DFT results

| Compound | System | Method | Remark | Mean position of the minority-spin Ta d resonance in the conduction band with respect to the valence band top [eV] | Bottom of the minority-spin Ta d level in the conduction band above the valence band edge [eV] | Upper band edge of the Ta d level (minority spin) in the CB above the VB edge [eV] | Degree of filling of the minority-spin tantalum d impurity level lying in the conduction band [%] | Percentage of the minority-spin Ta d level in the conduction band residing on the Ta atom [%] |
|---|---|---|---|---|---|---|---|---|
| Ta-doped Zn2SnO4 (P4122), 6.25% Ta_Zn, 1.5×10²¹ cm⁻³ | periodic array of neutral dopants, site beside 6 O, at the undoped r2SCAN lattice, site symmetry 1, no spin-orbit coupling | TASK on r2SCAN geometries | not checked against measurements; its carriers are neither clearly free nor bound | 5.95 | 5.44 | 6.70 | 0.0 | 43 |